First-principles data

Crystal; Space group; Theory; Remark; Ba3Lu4O9–Sr3Lu4O9 mixing energy (R3 endmembers as reference) [meV/atom]
Ba2SrLu4O9; R3; HSEsol; doubtful: it includes the strain energy of another functional's geometry; -10.91
BaSr2Lu4O9; R3; hybrid DFT (HSE06); doubtful: it includes the strain energy of another functional's geometry; -10.68